Task: estimate the r2SCAN result for a 2D form of In3Ga3STe5 (remark: doubtful).
Answer: conduction band minimum below the vacuum level 3.92 eV

Q: What does PET-OMat-S (machine-learned potential) give for Hg substituting for Al in KAg2AlF6 in R-3, rhombohedral (1-in-4 replacement)?
A: The substitution energy E_sub is 8.90 eV.

Q: What does PBEsol give for Sc5HfN4 in C2/m, monoclinic?
A: The average DOS within approximately ±0.2 eV of the Fermi level is 0.386 states/eV per atom.

Task: estimate the CAM-B3LYP result for neutral antisite As on the Al sublattice (site 4 of 4) in ordered AlP0.125As0.875 in R3, rhombohedral (64-atom simulation cell).
Answer: calculated largest eigenvalue gap in the neighborhood of the Fermi level 3.494 eV and calculated electronic gap between occupied and empty levels 3.494 eV

Q: What does PBEsol give for the (001) KHSe3 surface in P-1, triclinic (film 18.9 angstroms in thickness)?
A: The γ_surf is 0.21 J/m^2.

Q: What does r2SCAN give for Sn substituting for Ga in Ta2MoGa in P4/mmm, tetragonal (1-in-8 replacement)?
A: The substitution energy E_sub is 0.99 eV.

Q: What does LDA give for Sr2Ir4ZnSn3 in P-4m2?
A: The average DOS within approximately ±0.4 eV of the Fermi level is 0.423 states/eV per atom.

Task: estimate the PBEsol result for Sc substituting for Ta in Ti2TaRu4Al in R3m, rhombohedral (1-in-4 replacement).
Answer: substitution energy E_sub 0.08 eV